First-principles data

1. monoclinic HfO2 (P21/c), Co on Hf's site, charge -1, spin 2, about C1 symmetry, nucleus: O with 1 Co at 1.92 Å and 2 Hf at 2.04 to 2.12 Å, 1.92 Å from the atom with the most spin: r2SCAN on HSE06 geometries C_Q(¹⁷O) -2.26 MHz, ∫(ρ↑ − ρ↓) dV over the atom's Voronoi cell 0.208 electrons
2. ordered Hf₀.₅Zr₀.₅O₂ (Pc), Al incorporated on the Hf sublattice (Al_Hf), polar orthorhombic phase, Hf and Zr in alternate (001) planes, charge +1, spin 1, about C1 symmetry, nucleus: O with 1 Al at 1.88 Å and 2 Zr at 2.06 to 2.22 Å, 2.61 Å from the atom with the most spin: DD-PBE0 on HSE06 geometries (remark: a lower, rearranged state exists; the sign means little, as η is near 1) C_Q(¹⁷O) -2.23 MHz
3. low quartz (silicon dioxide), N incorporated on the O sublattice (N_O), charge 0, spin 1/2, about C1 symmetry, nucleus: O with 2 Si at 1.61 to 1.62 Å, 2.74 Å from the atom with the most spin: r2SCAN on HSE06 geometries C_Q(¹⁷O) -4.98 MHz, ∫(ρ↑ − ρ↓) dV over the atom's Voronoi cell 0.011 electrons